Simulation summary

According to HSE06, selenium incorporated on the carbon sublattice (SeC) in 4H-SiC (space group P6₃mc) (4H polytype, charge +1, spin 1/2, on the hexagonal site of C, about Cs symmetry, nucleus: C with 4 Si at 1.87 to 1.89 Å, 3.17 Å from the atom with the most spin) (remark: rough, as it's sensitive to the k-mesh) has an isotropic HFCC for ¹³C of 19.5 MHz and an axial component b of the carbon-13 hyperfine tensor (A∥ = a + 2b) of 1.42 MHz.

At the DD-PBE0 on HSE06 geometries level, Pt on C's site in C (space group Fd-3m) (charge +1, spin 1/2, about C3v symmetry, nucleus: C with 4 C at 1.49 to 1.56 Å, 4.35 Å from the atom with the most spin, mean of 3 alike) shows an isotropic HFCC for ¹³C of 8.61 MHz, an axial component b of the carbon-13 hyperfine tensor (A∥ = a + 2b) of 1.76 MHz and a N↑ − N↓ in the atom's Voronoi cell of 0.018 electrons.